Simulation summary

Sr2ScBiO6 (R-3) / hybrid DFT (HSE06) / calculated energy gap 4.0 eV
Br1 La1 O2 Sn1 (Fmm2) / MVS / calculated energy gap 2.5 eV
nickel disulfide (NiS2) (Pnnm), (100)-oriented surface, 18.1 Å thin film / DFT (r2SCAN) / calculated energy gap 0.0 eV [experimental value: bulk NiS2 (pyrite, Pa-3): band gap 0.3 eV]
Cd5 S1 Se3 Te2 Zn1 (Pm) / hybrid DFT (HSE06) / calculated energy gap 1.3 eV
N1 Si1 Ti2 (R-3m) / hybrid DFT (HSE06) / calculated energy gap 0.0 eV
Cu2 O3 Pb1 (Cmmm) / LAK / calculated energy gap 0.0 eV
In1 Mg1 Sc2(110) surface (Pmmm), 7.7 Å thin film / SG4 / calculated energy gap 0.0 eV
Ag3 Cu1 La4(110) surface (P4/mmm), 10.5 Å thin film / HSE03 / calculated energy gap 0.0 eV
Ba1 Ge1 Li2 O4(100) surface (I-42m), 13.4 Å thin film / DFT (r2SCAN) / calculated energy gap 3.6 eV
Al3 Ir6 Rh6 Ti1 (Fmm2) / vdW-DF3-opt1 / calculated energy gap 0.0 eV
Pu4 S1 Se3 (Pm-3m) / DFT (r2SCAN) / calculated energy gap 0.0 eV
Al1 Cr4, slab model of the (110) surface, parent-cubic {310} orientation, thickness of about 9 Å, with replacement of the outermost chromium by molybdenum / HISS / calculated energy gap 0.0 eV